Simulation summary

## hexagonal tungsten monocarbide (space group P-6m2), W-site In
PBEsol on r2SCAN geometries results
remark: not checked against measurements
defect formation energy of dissolved In, chemical potentials fixed by bulk In and bulk W: 5.95 eV

## the reaction AlH3(N(CH3)3)* → AlH3* + N(CH3)3* on Al/Sc-terminated Al3Sc(111) precovered with 3.0 (Cp) per nm², 2.03 nm² cell
harmonic transition-state theory on rev-vdW-DF2 results
remark: this method missed its lab check on clean surfaces' barriers; may include a further rebuilding of the surface; no saddle was found on the path; may be too fast, as any rise to the separated fragments isn't counted
log10 of the probability of reaction per impinging gas molecule at 300 °C, provided the layer does not block it: 0.0

## α-cristobalite SiO2(101) with 4.9 Q³ silanols/nm², O atom (in CrHO3; bonded to H and Cr; accepting an H bond from O, donating an H bond to O) of the adsorbed product of the step O-CrO2Cl* + H2O → O-CrO2(OH)* + HCl (earlier: CrO2Cl2 binds at O-H and loses Cl as HCl), adsorption density 0.61 nm⁻²
HSE06 ΔSCF on r2SCAN+rVV10 geometries results
remark: not checked against measurements; the product may have lower forms; less sure, as electrons probably drifted into a level that the hole pulls down
chemical shift ΔEb of the oxygen 1s binding energy relative to oxygen bonded to chromium in CrO2Cl2 vapour: -1.00 eV

## RuO3(OH)* → RuO4* + H* on Al/Ru-terminated RuAl(110)
RPBE//rev-vdW-DF2 results
remark: this method puts whole depositions too far uphill
reaction energy E_rxn, non-interacting separate adsorbates: -0.29 eV

## In_Al near the a-Al2O3/a-InGa3Zn2O8 interface, 4-coordinated site (all O) in amorphous Al2O3, 2.3 Å away from interface 2
r²SCAN results
remark: one site in one model; a metastable level in HSE06; the glass itself may hold the carrier; involves a charge at which the stack's own anions bond to each other; the same calculation in HSE06 missed its lab check
ε(+2/+1) − E_VBM, a-InGa3Zn2O8: 0.34 eV

## free-standing GeO2(101) thin film (rutile, P42/mnm, 6 cation layers), 2×1 periodicity, 2 × (oxygen exchanged for NH) on each of the two faces per 46 Å² cell
LDA on r2SCAN+rVV10 geometries results
remark: not checked against measurements; sensitive to the arrangement of H
magnitude of the vacuum potential step across the slab: 0.00 eV

## HCOOH* → COOH* + H* on Rh(211) precovered with 9.4 CO/nm², 1.07 nm² of surface per periodic cell
r2SCAN+rVV10//rev-vdW-DF2 results
remark: the same calculation in rev-vdW-DF2 missed its lab check on clean surfaces' barriers; the barrier may be too high, as the path starts above the reactants' lowest state; the slab's lower magnetic state isn't used
activation energy (Ea) relative to the adsorbed reactant state: 0.97 eV
transition-state energy relative to that on the clean surface, both referenced to the gas phase: 1.07 eV

## decomposition of surface-bound Mo(CH2CHCHCH2)3 to surface-bound Mo(CH2CHCHCH2)2(CH2CHCHCH) and H on Mo(110) with 11.4 coadsorbed O atoms per nm², 1.75 nm² of surface per periodic cell
RPBE//rev-vdW-DF2 results
remark: the layer has a lower arrangement that the search missed; a lower path may have been missed
activation energy (Ea) relative to the adsorbed reactant state: 0.89 eV

## amorphous phase of Zn2SiO4, reaction Si-O + HCl → Si-Cl + H-O of one molecule with one Si-O bond, at one typical 1.65 Å bond of the attacked SiO4 unit, leaving O shared by 1 Si and 2 Zn, its other bonds at 117° and 134° to this one
r2SCAN+rVV10 results
remark: this method missed its lab check on reaction energies; a learned potential made the glass; other bonds change too; the search is unsure in glasses with a metal; the molecule splits at another bond first; the attacked bond doesn't fully break
reaction free energy ΔG (T = 25 °C, p = 1 bar for each gas): 2.81 eV
reaction free energy ΔG (T = 400 °C, p = 1 bar for each gas): 3.41 eV
reaction free energy ΔG (T = 900 °C, p = 1 bar for each gas): 4.17 eV

## Hf(NH)Br4* → Hf(NH)Br3* + Br* on Hf/N-terminated HfN(100)
RPBE//rev-vdW-DF2 results
activation energy (Ea) relative to the adsorbed reactant state: 0.37 eV

## amorphous oxide of In and Ga in the atomic ratio 1:2, O atom (bonded to 1 In and 2 Ga at 1.83 to 2.11 Å) (the higher in coupling of 2 such), undefected host, quenched structure no. 7
HSE06 on r2SCAN geometries results
remark: such values missed their lab check; a learned potential made the glass
¹⁷O NMR quadrupolar coupling parameter C_Q: 5.72 MHz

## m-zirconium oxide, Zr-site Be, μ_tot(q = 0) = 0 μB, μ_tot(q = -1) = 1 μB, q = -1 in a metastable atomic configuration
HISS results
remark: it has rearranged away from the named sites; the same atoms are lower as another defect; a lower electronic state was found; one charge is never the lowest (negative U); such values missed their lab check
reorganisation energy λ for q = 0, starting at the q = -1 equilibrium geometry: 3.84 eV

## gaseous [AlMe2Cl]2, name: chlorodimethylaluminium dimer
binary-encounter-Bethe (BEB) theory on G0W0 levels//ωB97X-D3(BJ) results
remark: not checked against measurements
electron-impact total ionization cross section (TICS) at 100 eV: 24.3 Å²
electron-impact total ionization cross section (TICS) at 200 eV: 18.6 Å²
electron-impact total ionization cross section (TICS) at 500 eV: 10.6 Å²
electron-impact total ionization cross section (TICS) at 1000 eV: 6.32 Å²

## W (space group Im-3m), ordered alloy with Ti on 1 of 16 W sites, neutral W15Ti cell of symmetry Pm-3m, in tension along [100], other stresses relaxed
r²SCAN results
transverse strain perpendicular to the loading direction and to [010] at 15% tensile strain: -4.2 %
transverse strain perpendicular to the loading direction and to [010] at 16.4% tensile strain: -4.7 %
transverse strain perpendicular to the loading direction and to [010] at 17.5% tensile strain: -5.0 %
transverse strain perpendicular to the loading direction and to [010] at 18.8% tensile strain: -5.5 %
transverse strain perpendicular to the loading direction and to [010] at 20% tensile strain: -6.0 %

## 4H-SiC (space group P63mc), Ga on Si's site next to O on C's site, 4H polytype, charge 0, spin 1/2, on the hexagonal site of Si and the quasi-cubic site of C, about C1 symmetry, nucleus: Si with 4 C at 1.88 to 1.90 Å, 2.88 Å from the atom with the most spin
PBEsol on HSE06 geometries results
integrated spin magnetization in the atom's Voronoi volume: 0.034 electrons

## amorphous oxide with a metal composition of In:Ga:Zn = 5:1:6, O atom (bonded to 2 In and 2 Zn at 2.01 to 2.18 Å), undefected host, quenched structure no. 7
r²SCAN results
remark: such values missed their lab check; a learned potential made the glass
¹⁷O NMR quadrupolar coupling parameter C_Q: -2.48 MHz
ηQ: 0.33

## hydrolytic Si–N scission by the acid H3O⁺(aq) in a SiF3-NHSiH3 cluster representing silicon nitride, 1 extra explicit H2O, etchant concentration 1 mol/L, stepwise via adduct
ωB97M-V/C-PCM//B3LYP-D4 results
remark: this method missed its lab check; with so few waters the separated reactants lie too high, so the etchant seems too reactive
relative Gibbs energy of the pre-reactive complex (25 °C, separated reactants as zero): 39.6 kJ/mol
activation free energy from the separated reactants to the first transition state (Si–O bond formation) at 25 °C: 40.3 kJ/mol
free-energy difference at 25 °C (first intermediate, an adduct, minus separated reactants): -0.3 kJ/mol
ΔG(separated reactants → TS2) at 25 °C (H transfer): 29.6 kJ/mol
Gibbs free energy of the second intermediate (adduct) relative to the separated reactants at 25 °C: 20.1 kJ/mol
Gibbs free energy at 25 °C of the 3rd activated complex (Si-N bond scission plus 2 hydrogen transfers) minus that of the isolated reactants: 43.4 kJ/mol

## amorphous oxide with a metal composition of In:Ga:Zn = 2:1:3, O atom (bonded to 1 In and 3 Zn; 2.81 Å from the defect) at interstitial H (charge +1; as a hydroxyl; nearest metals In at 2.4 Å, Zn at 2.4 Å, Zn at 2.5 Å, Zn at 2.6 Å and Zn at 2.7 Å)
LAK on r2SCAN geometries results
remark: such values missed their lab check; a learned potential made the glass
¹⁷O NMR quadrupolar coupling parameter C_Q: 2.90 MHz

## H interstitial in amorphous In-Ga-Zn-O (In:Ga:Zn = 5:1:3), site mean
HSE06 (relaxed in HSE06) + transition-state theory with r2SCAN prefactors results
remark: a learned potential made the glass; not checked against measurements; leaves out hops that are too fast for the theory, which lowers the mean
log10 of the proton hop rate (s⁻¹) to another O, lowest-barrier hop, charge state +1, 400 °C: 7.9

## amorphous phase of Y2Si2O7, reaction Y-O + NH3 → Y-NH2 + H-O of one molecule with one Y-O bond, one representative site: d(Y–O) = 2.3 Å, attacked Y neighbors 7 O, leaving O neighbors 1 Si + 3 Y, ∠Y–O–X = 98°, 105°, 129° from this bond
PBE0-D3(BJ) on r2SCAN+rVV10 geometries results
remark: a learned potential made the glass; the attacked bond doesn't fully break
calculated transition-state band gap at Γ: 6.02 eV
calculated cell bandgap at the Γ point after the reaction: 6.05 eV

## cleavage of CF2CCHC(CF2)OH* into CF2CCHC(CF2)O* and H* on the Al/Cu-terminated (101) surface of θ-phase CuAl2
harmonic transition-state theory on RPBE//rev-vdW-DF2 results
log10 of the forward rate coefficient in s⁻¹ at 200 °C: 8.0
log10 of the forward rate coefficient in s⁻¹ at 300 °C: 8.9
log10 of the forward rate coefficient in s⁻¹ at 400 °C: 9.5
log10 of the backward rate constant in site⁻¹ s⁻¹ at 300 °C and unit coverages: 1.2
log10 of the reactive sticking coefficient at 300 °C: -2.9

## alpha-aluminium oxide (space group R-3c), complex of Al-site C and Al-site Hf, charge +1, spin 1/2, about C3 symmetry, nucleus: Al with 6 O at 1.77 to 2.21 Å, 3.0 Å from the atom with the most spin, mean of 3 alike
HSE results
remark: this charge is never the stable one; the isotropic part lacks core polarization
aluminum-27 A-tensor principal value closest to zero: 5.01 MHz
intermediate-magnitude principal value of the ²⁷Al hyperfine tensor: 5.37 MHz
largest-magnitude principal value of the ²⁷Al hyperfine tensor: 8.56 MHz

## wurtzite gallium mononitride, complex of Ga-site Ca and N-site P, μ_tot(q = +1) = 0 μB, μ_tot(q = 0) = 1 μB, q = +1 in a metastable atomic configuration
HSE results
remark: it has rearranged away from the named sites; such values missed their lab check
reorganisation energy λ for q = 0, starting at the q = +1 equilibrium geometry: 2.72 eV

## amorphous oxide of In and Zn in the atomic ratio 1:2, O atom (bonded to 2 In and 2 Zn; 3.10 Å from the defect) at interstitial H (charge +1; as a hydroxyl; nearest metals Zn at 2.5 Å, Zn at 2.6 Å, Zn at 2.6 Å, Zn at 2.7 Å and Zn at 2.9 Å)
r²SCAN results
remark: not checked against measurements; a learned potential made the glass; without the cell's charged background, about 0.2 eV higher per unit of positive charge; with the core hole its sign may differ
O 1s BE shift (initial state only) vs. mean O BE of the defect-free film: 0.18 eV
ΔEB(O 1s, initial state) with respect to the same site in the defect-free cell: 0.09 eV

## gaseous [NbF5]2, name: niobium pentafluoride dimer
binary-encounter-Bethe (BEB) theory on G0W0 levels//ωB97X-D3(BJ) results
remark: not checked against measurements
peak total electron-impact ionisation cross-section: 18.7 Å²
peak position of the electron-impact ionization cross section: 119 eV

## zircon-type ZrSiO4, complex of a Si vacancy defect and H at an interstitial site, charge -3, atom: O with 2 Zr at 1.92 to 2.04 Å, 1.7 Å from the defect
r²SCAN results
ground-state q_Bader(O): -1.19 e
Bader charge difference Δq of O (defective minus pristine crystal): 0.29 e

## near-interface oxygen vacancy in the HfO2/Ga-terminated GaAs(001) stack, 5.7 Å into the amorphous HfO2 from interface 2, the lower cation-terminated (001) face of GaAs against HfO2, at a site bonded to 3 Hf, Fermi level at the VBM of GaAs, against O2 molecules
HSE results
remark: one site in one model; not checked against measurements
E_f (q = 0): 6.59 eV

## interstitial oxygen near the interface between SiO2 and Si(110), 5.7 Å into amorphous SiO2 from interface 2, bonded to 1 H + 1 O at charge 0 and to 1 H + 1 Si at charge -2
r²SCAN results
remark: one site in one model; one charge is only metastable; the defect moves or rebonds away from this site; not converged with the cell's size; the same calculation in HSE06 missed its lab check
(-1/-2) charge transition level above the Si VBM: -0.15 eV

## cubic gold (space group Fm-3m), unsupported 0.71-nm-thick nanosheet with (111) faces, made, thickness: 3 atomic layers, top-side adsorbate: ordered O at 6.8 atoms/nm², temperature: 300 K, transport direction: [10-1], partitioning: atomic-sphere projection
r²SCAN results
remark: partly reconstructed from the ideal cut; the adsorbed layer is unstable against desorbing as molecules
ballistic conductance fraction on the O adatoms: 8.6 %
relative contribution of atomic layer 1 from the top to the ballistic conductance: 21.3 %
relative contribution of atomic layer 2 from the top to the ballistic conductance: 32.7 %
relative contribution of atomic layer 3 from the top to the ballistic conductance: 37.4 %

## cubic scandium(III) oxide, O-site N, charge -1, C1 symmetry, local vibrational mode: the only one
r²SCAN results
remark: its lab check passed, but had no case like this; may lie within the host's longitudinal optical band
Δω_harm (¹⁴N → ¹⁵N at the defect N): -13.8 1/cm

## HfZrO4 (space group Pc), La on Zr's site next to a vacancy of O, on the O site with 1 Hf + 2 Zr neighbours at a mean 2.11 Å, net spin 0 μB at charge +1 and 1 μB at charge 0
HSE results
remark: such values missed their lab check
reorganisation energy λ for q = +1, starting at the q = 0 equilibrium geometry: 1.10 eV
Huang–Rhys factor for lattice relaxation after the charge-state change 0 → +1, evaluated in charge state +1: 32
effective phonon energy ħΩ in charge state +1, along the +1/0 configuration coordinate: 28 meV
reorganisation energy λ for q = 0, starting at the q = +1 equilibrium geometry: 1.13 eV
Huang–Rhys factor for lattice relaxation after the charge-state change +1 → 0, evaluated in charge state 0: 31
effective phonon energy ħΩ in charge state 0, along the +1/0 configuration coordinate: 30 meV

## Si(100)-(2×1), with one H on each dimer atom, C atom (in C4H10O2Sb; bonded to 3 H and C; one of 2 alike) of the adsorbed product of the step Si-H* + Sb(OEt)3 → Si-Sb(OEt)2* + EtOH, coverage 0.85 per nm²
PBEsol ΔSCF on r2SCAN+rVV10 geometries results
remark: its lab check passed, but had no case like this; the product may have lower forms; less sure, as electrons probably drifted into a level that the hole pulls down
C 1s core ionization energy (relative to the vacuum level of the surface with no adsorbate, calibrated using one experimental peak): 289.46 eV